Computed values

the reaction AlH(CH3)* → AlH* + CH3* on Al/Co-terminated CoAl(110) was studied in RPBE//rev-vdW-DF2 (remark: this method puts whole depositions too far uphill), where its reaction energy E_rxn, non-interacting separate adsorbates equals 0.94 eV.
Within r2SCAN+rVV10//rev-vdW-DF2, the reaction Ru(EtCp)* + O* → Ru* + cyclo[C(CH2CH3)CHCH(O)CHCH]* on Ru(10-11) (remark: this method puts whole depositions too far uphill) is found to have a reaction energy E_rxn, non-interacting separate adsorbates of 1.17 eV.
Within rev-vdW-DF2, the elementary step CCCHCHCHCHCHO* + * → CHCHCHCHCHCC* + O* on Cu(111) (remark: not checked against measurements) is found to have a reaction energy E_rxn, non-interacting separate adsorbates of 0.89 eV.
the reaction PF* → F* + P* on Al/Rh-terminated RhAl(110) was studied in r2SCAN+rVV10//rev-vdW-DF2 (remark: not checked against measurements), where its reaction energy E_rxn, non-interacting separate adsorbates equals -0.20 eV.
Within PBE0-D3(BJ) on r2SCAN+rVV10 geometries, the reaction Si-N + H2O → Si-OH + H-N of one molecule with one Si-N bond in amorphous Si4O5N2 (at one 1.75 Å bond picked for a low transition state, with the attacked Si bonded to 2 O and 2 N, and the leaving N to 3 Si at angles of 115° and 129° to the bond) (remark: the same calculation in r2SCAN+rVV10 missed its lab check on reaction energies; a learned potential made the glass; the attacked bond doesn't fully break) is found to have a reaction energy relative to the gas-phase molecule and the pristine glass (negative = exothermic) of -0.40 eV.
CH3C(CH)N_ads → CH2C(CH)N_ads + H_ads on silicon-terminated CoSi2(111) was studied in RPBE//rev-vdW-DF2 (remark: not checked against measurements), where its reaction energy E_rxn, non-interacting separate adsorbates equals 0.53 eV.
The reaction O-H* + Hf(NMe2)4 → O-Hf(NMe2)3* + HNMe2 (Hf(NMe2)4 = tetrakis(dimethylamido)hafnium) at a full inhibitor layer of (dimethylamino)trimethylsilane (bound by SiMe3(NMe2) + H* → SiC3H9* + C2H7N; 2.5 per nm²) on amorphous HfO2 surface with an OH density of 6.7 nm⁻² (lateral cell area: 1.19 nm²) was studied in r2SCAN+rVV10 (remark: not checked against measurements; a surface atom is drawn up, over an unknown barrier; one patch of a glass that a learned potential made), where its energy of the adsorbed products relative to the separated reactants equals -0.46 eV and its energy of the separated products relative to the separated reactants equals -0.04 eV.
the reaction TiBr2* + H* → TiBr* + HBr* on Si-terminated C54-TiSi2(111) was studied in rev-vdW-DF2 (remark: this method puts whole depositions too far uphill), where its reaction energy E_rxn, non-interacting separate adsorbates equals 1.35 eV.
the surface reaction Al(C2H5)3Cl* + TiCl3* → Al(C2H5)2Cl* + Ti(C2H5)Cl3* on the Al-terminated γ-TiAl(110) surface was studied in optB88-vdW//rev-vdW-DF2 (remark: this method puts whole depositions too far uphill), where its reaction energy E_rxn, non-interacting separate adsorbates equals -0.71 eV.
Within r2SCAN+rVV10//rev-vdW-DF2, the reaction HCOOH* + Cl* → HCOO* + HCl* on Mo(110) precovered with 5.3 Cl per nm² (1.12 nm² cell) (remark: not checked against measurements; the layer rearranges into a higher form than its reference, and a lower one may exist; an adsorbed state may be short-lived) is found to have a reaction energy E_rxn, non-interacting separate adsorbates of 0.68 eV.
Within r2SCAN+rVV10, the reaction HfCl4 → HfCl3* + Cl* (dissociative adsorption) on bare Si(100), with buckled dimers (p(2×2)) (1.18 nm² slab cell) (remark: not checked against measurements) is found to have a reaction energy from separated reactants to product of -1.64 eV and a reaction energy relative to the separated reactants, product at the best site found of -1.70 eV.
Within HSE06-D3(BJ)//r2SCAN+rVV10, the reaction Cl* + H* → HCl(g) (recombinative desorption) at the two atoms of one dimer (Ge-Cl and Ge-H) on otherwise H-covered Si(001)-2×1, with its top two layers of Ge (2.36 nm² slab cell) (remark: not checked against measurements) is found to have a reaction energy to the separated products of 2.10 eV, a pre-desorption reaction energy (to adsorbed products) of 1.76 eV and a desorption energy E_des (gaseous product) of 0.34 eV.
Within RPBE//rev-vdW-DF2, SiClOH* dissociation to SiOH* and Cl* on Mo/Si-terminated t-MoSi2(110) (remark: not checked against measurements) is found to have a reaction energy E_rxn, non-interacting separate adsorbates of -0.12 eV.
Within HSE06-D3(BJ)//r2SCAN+rVV10, the reaction O-Zr(C5H5)(NMe2)2* + H → O-Zr(C5H5)(NMe2)* + HNMe2 (ligand's removal by a hydrogen atom; following O-H* + ZrCp(NMe2)3 → O-Zr(C5H5)(NMe2)2* + HNMe2; the grafted Zr is bonded to one O of the surface) on hydroxylated (101) surface of α-cristobalite SiO2, 4.9 OH nm⁻², all single silanols (1.63 nm² slab cell) (remark: not checked against measurements) is found to have a reaction energy ΔE, separated reactants → separated products, at the most favorable site found of -0.67 eV.
Within RPBE//rev-vdW-DF2, the elementary step CH2C(O)CHC(CH2)O* + * → CH2C(O)CHC(CH)O* + H* on Rh(211) (remark: not checked against measurements) is found to have a reaction energy E_rxn, non-interacting separate adsorbates of 0.11 eV.
Within rev-vdW-DF2, the reaction CH2NH* → CH2N* + H* on Si-terminated IrSi(011) (axes b < a < c) (remark: not checked against measurements) is found to have a reaction energy E_rxn, non-interacting separate adsorbates of 0.45 eV.
Si* + MoOCl4* → SiCl* + MoOCl3* on Si-terminated Mo3Si(110) was studied in RPBE//rev-vdW-DF2 (remark: this method puts whole depositions too far uphill), where its reaction energy E_rxn, non-interacting separate adsorbates equals -0.32 eV.
the CH3OH + Cl → CH3O + HCl reaction with all species adsorbed on Ir(111) was studied in rev-vdW-DF2 (remark: not checked against measurements), where its reaction energy E_rxn, non-interacting separate adsorbates equals 1.33 eV.
Within rev-vdW-DF2 on r2SCAN+rVV10 geometries, the reaction P=O + NH3 → P(NH2)-OH of one molecule with one P=O bond in borophosphosilicate glass with three B and two P to 14 Si (modelled as Si28B6P4O75) (at one 1.45 Å bond picked for a low transition state, with the attacked P bonded to O at 1.45, O at 1.56, O at 1.57 and O at 1.58 Å, and the double bond's O to P at 1.45 Å, the 1st of 2 such) (remark: the same calculation in r2SCAN+rVV10 missed its lab check on reaction energies; the glass is a bond-switching model) is found to have a reaction energy relative to the gas-phase molecule and the pristine glass (negative = exothermic) of 0.39 eV.
The etch step HBr(g) → Br (on 1 Ti) + H (on 1 N) (HBr splitting its H-Br bond, starting over Ti and N) on bare TiN(100) (1.16 nm² cell) was studied in RPBE//r2SCAN+rVV10 (remark: not checked against measurements; its electronic state is in doubt), where its reaction energy relative to the separated reactants equals -0.87 eV.
Within ωB97M-V//r2SCAN+rVV10, the reaction [C2F3O2]* + Ru(tmm)(CO)3 → [C2F3O2]Ru(tmm)(CO)2* + CO (Ru(tmm)(CO)3 = tricarbonyl(trimethylenemethane)ruthenium) at a full inhibitor layer of CF3COOH (bound by CF3COOH + NH2* → C2O2F3* + NH3; 3.4 per nm²), less one molecule per cell, on amorphous Si3N4 with 4.3 NH2 and 4.3 NH per nm² (1.16 nm² cell) (remark: not checked against measurements; its edge-sharing tetrahedra may be unusually reactive; one patch of a glass that a learned potential made; the separated products may be too high; the slab has a lower form) is found to have an energy of the separated products relative to the separated reactants of 0.77 eV.
Within optB88-vdW//rev-vdW-DF2, the CH3C(O)CHC(CH2)O + O → CH2C(O)CHC(CH2)O + OH reaction with all species adsorbed on Co(0001) (remark: not checked against measurements) is found to have a reaction energy E_rxn, non-interacting separate adsorbates of 0.27 eV.
the loss of one F ligand from Al(N(CH3)2)F2* to form Al(N(CH3)2)F* and F* on Al3Ta(110) with Al termination was studied in optB88-vdW//rev-vdW-DF2 (remark: this method puts whole depositions too far uphill), where its reaction energy E_rxn, non-interacting separate adsorbates equals 0.81 eV.
the elementary step CCC* → C2* + C* on Al3Ti(110) with Al termination was studied in optB88-vdW//rev-vdW-DF2 (remark: not checked against measurements), where its reaction energy E_rxn, non-interacting separate adsorbates equals 1.57 eV.
the elementary step Al(N(CH3)2)2* + ScI3* → Al(N(CH3)2)2I* + ScI2* on Al3Sc(111) with mixed Al/Sc termination was studied in r2SCAN+rVV10//rev-vdW-DF2 (remark: this method puts whole depositions too far uphill), where its reaction energy E_rxn, non-interacting separate adsorbates equals 0.78 eV.
C2H4(ads) → CH2CH(ads) + H(ads) on NiAl(110) with mixed Al/Ni termination was studied in optB88-vdW//rev-vdW-DF2 (remark: not checked against measurements), where its reaction energy E_rxn, non-interacting separate adsorbates equals 0.27 eV.
Within r2SCAN+rVV10//rev-vdW-DF2, SiCl3OC(CH3)(CHC(CH3)(O))* → SiCl2OC(CH3)(CHC(CH3)(O))* + Cl* on the Ru/Si-terminated (110) surface of CsCl-type RuSi (remark: not checked against measurements; a lower, chelated state may have been missed) is found to have a reaction energy E_rxn, non-interacting separate adsorbates of -1.00 eV.
the surface reaction AlI3(ads) + CuCl(ads) → AlClI3(ads) + Cu(ads) on Al-terminated θ-CuAl2(001) was studied in optB88-vdW//rev-vdW-DF2 (remark: this method puts whole depositions too far uphill; an adsorbate has partly split; the surface itself rearranges), where its reaction energy E_rxn, non-interacting separate adsorbates equals 0.20 eV.
Within r2SCAN+rVV10, the reaction [CHO2]* + HfCl4 → Cl* + [CHO2]HfCl3* at a full inhibitor layer of HCOOH (bound by HCOOH → CHO2* + ½ H2; 7.4 per nm²) on bare W(110) slab (lateral cell area: 1.48 nm²) (remark: not checked against measurements) is found to have an energy of the adsorbed products relative to the separated reactants of 0.25 eV.
the reaction TiI4* + SiH3* → TiI3* + SiH3I* on Si-terminated TiSi(210) (axes b < c < a) was studied in r2SCAN+rVV10//rev-vdW-DF2 (remark: this method puts whole depositions too far uphill), where its reaction energy E_rxn, non-interacting separate adsorbates equals -0.15 eV.
Within r2SCAN+rVV10, the reaction O-H* + Ru(EtCp)2 → O-Ru(EtCp)* + EtCpH (Ru(EtCp)2 = bis(ethylcyclopentadienyl)ruthenium) at a full inhibitor layer of trimethoxy(propyl)silane (bound by Si(nPr)(OMe)3 + H* → SiC5H13O2* + CH4O; 1.6 per nm²), less one molecule per cell, on amorphous Ta2O5 surface with an OH density of 4.7 nm⁻² (lateral cell area: 1.27 nm²) (remark: not checked against measurements; one patch of a glass that a learned potential made; the slab has a lower form) is found to have an energy of the adsorbed products relative to the separated reactants of -0.51 eV and an energy of the separated products relative to the separated reactants of 1.53 eV.
The reaction N-H* + SiH3Cl → N-SiH3* + HCl on amorphous Si2N2O with 1.7 NH2, 3.4 OH and 3.4 NH per nm² (1.18 nm² cell) was studied in optB88-vdW//r2SCAN+rVV10 (remark: not checked against measurements; its edge-sharing tetrahedra may be unusually reactive; one patch of a glass that a learned potential made; the adsorbed by-product has given its proton to another atom; the slab has a lower form), where its energy of the adsorbed products relative to the separated reactants equals -0.60 eV and its desorption energy E_des of the gas-phase product equals 0.94 eV.